DFT results

We ran HISS+SOC on Ga5AsSb4 (Cm) (on the lattice of In5AsSb4) (remark: doubtful: the gap is so narrow that the bands may be crossed or inverted) and found that its calculated minimum direct energy gap is 0.038 eV. Measurements on unstrained GaAs0.2Sb0.8 (alloy, F-43m) find a band gap of 0.68 eV (polycrystal, 300 K, optical).